Simulation summary

According to HSE06, MnPdO4 (space group I41md) has a theoretical electronic band gap of 1.40 eV.
According to r²SCAN with spin-orbit coupling, Y4Ir3Ge (space group Pmm2, no. 25) has an average band spin splitting at the Fermi energy calculated with r2SCAN of 82 meV.
According to BSE on r²SCAN, Sr4Sn3O10 (space group I4/mmm, no. 139) has a X-ray linear dichroism (XLD) at the oxygen K edge of 1.01 Mb and a BSE depth of the lowest-energy O K-edge XAS peak below the CBM of -3.3 eV.
According to Boltzmann equation in PET-MAD, on a structure that the potential relaxed and DFT didn't, Y3Ga5O12 garnet (temperature: 300) has a MLIP-BTE fraction of phonon thermal conductivity arising from intermode tunneling at 300 K of 11.00 %, a four-phonon scattering rate normalized to the total rate for heat-carrying phonons at 300 K (BTE with MLP force constants) of 2.0 %, a MLIP-BTE mean free path Λ_50 at 50% thermal conductivity accumulation at 300 K of 125.1 nm, a κ_L along a at 300 K (MLIP, BTE) of 9.46 W/mK, a MLIP-based phonon thermal conductivity in the b direction at 300 K from Boltzmann transport theory of 9.46 W/mK and a lattice thermal conductivity along [001] at 300 K obtained by solving the BTE with MLIP force constants of 9.46 W/mK. Experimentally, it has a thermal conductivity of 9 W/(m K) (garnet, 298 K, undoped) and a thermal conductivity of 9 W/(m K) (garnet, single crystal, 300 K).
At the r²SCAN+rVV10 level, La3Al2Sn2 (space group Immm) shows a formation energy per atom of -0.77 eV atom⁻¹.
At the r²SCAN+rVV10 level, the (401) Bi2GeO5 surface (space group Cmc21, no. 36) (remark: may be polar) shows a surface energy σ of 1.05 J/m^2.
At the r²SCANh level, NiTeO3 (space group Pnma, no. 62) shows a volume per atom of 11.6 Å^3/atom.
According to r²SCAN+U, TiP2O7 (space group P21, no. 4) has a theoretical E_g (direct) of 3.52 eV.
At the r²SCAN+rVV10 level, AgMg2AlSe4 (space group I-42m, no. 121) shows a maximum directional lattice thermal conductivity at 300 K from the Boltzmann transport equation with r2SCAN of 2.59 W/mK.
At the r²SCAN level, the (0001) Ti5Sn3O surface (space group P63/mcm, no. 193) shows a surface energy σ of 1.36 J/m^2.
According to r²SCAN+rVV10, Sr3Ge2O7 (space group I4/mmm, no. 139) has a total magnetic moment per atom of 0.00 μ_B/atom.
At the AMSET without the carriers' screening of phonons (r²SCAN's bands fitted to HSE06's, with spin-orbit coupling) level, Ag2BeSiTe4 (space group I-42m, no. 121) shows a Seebeck coefficient calculated with AMSET at 600 K and an electron concentration of 10¹⁹ cm⁻³ of -315 uV/K and an inverse electron lifetime due to polar phonons in the impurity-free crystal at 600 K of 53.6 per ps.